First-principles data

r²SCAN predicts that heavily arsenic-doped 4H-SiC (P6_3mc) with 1.56% carbon-site substitution (7.6×10²⁰ cm⁻³) (periodic array of neutral dopants, site beside 4 Si (hexagonal), at the undoped r2SCAN lattice, site symmetry 3m) (remark: not checked against measurements; another form is close in energy, and other methods may prefer it) has a change in Fermi level penetration into the conduction band caused by the spin–orbit interaction (undoped host, rigid-band model, matched electron concentration) of 0.000 eV.

r²SCAN predicts that Ge-doped β-Ga2O3 (C2/m, 8.33% of Ga sites substituted, 3.2×10²¹ cm⁻³) (periodic array of neutral dopants, site beside 4 O, at the undoped r2SCAN lattice, site symmetry m) (remark: not checked against measurements; another form is close in energy, and other methods may prefer it) has a change in Fermi level penetration into the conduction band caused by the spin–orbit interaction (undoped host, rigid-band model, matched electron concentration) of 0.000 eV.

r²SCAN gives F-43m InP containing 7.3×10²⁰ cm⁻³ of Te_P defects (3.7% of P sites) (periodic neutral dopants, pristine r2SCAN+rVV10 cell) (remark: not checked against measurements) a change in Fermi level penetration into the conduction band caused by the spin–orbit interaction (undoped host, rigid-band model, matched electron concentration) of -0.002 eV.

r²SCAN predicts that SnO2 (P42/mnm) heavily doped with Cl to 1.7×10²¹ cm⁻³ (3.12% substitution of O) (periodic array of neutral dopants, at the undoped r2SCAN lattice, site symmetry mm2) (remark: not checked against measurements; another form is close in energy, and other methods may prefer it) has a change in Fermi level penetration into the conduction band caused by the spin–orbit interaction (undoped host, rigid-band model, matched electron concentration) of -0.001 eV.

r²SCAN predicts that As-doped 4H-SiC (P6₃mc, 1.3×10²¹ cm⁻³, 2.78% of C sites substituted) (periodic array of neutral dopants, site beside 4 Si (hexagonal), at the undoped r2SCAN lattice, site symmetry 3m) (remark: not checked against measurements; another form is close in energy, and other methods may prefer it) has a change in Fermi level penetration into the conduction band caused by the spin–orbit interaction (undoped host, rigid-band model, matched electron concentration) of 0.000 eV.

r²SCAN gives heavily hafnium-doped ZnO (P63mc, 2.78% of the zinc replaced, 1.2×10²¹ dopant atoms/cm³) (periodic dopants in charge state q = 0, undoped lattice parameters from r2SCAN) (remark: not checked against measurements) a change in Fermi level penetration into the conduction band caused by the spin–orbit interaction (undoped host, rigid-band model, matched electron concentration) of 0.000 eV.

r²SCAN gives F-43m SiGe containing 8.7×10²⁰ cm⁻³ of Ga_Si defects (3.7% of Si sites) (ordered alloy host at its undoped r2SCAN lattice constants, with a periodic neutral impurity array) (remark: not checked against measurements) a Δ(EV − EF) due to SOC for the undoped host with rigid bands at the same hole concentration p of 0.055 eV.

r²SCAN predicts that Ge-doped β-Ga2O3 (C2/m, 4.17% of Ga sites substituted, 1.6×10²¹ cm⁻³) (periodic array of neutral dopants, site beside 4 O, at the undoped r2SCAN lattice, site symmetry m) (remark: not checked against measurements; another form is close in energy, and other methods may prefer it) has a change in Fermi level penetration into the conduction band caused by the spin–orbit interaction (undoped host, rigid-band model, matched electron concentration) of 0.000 eV.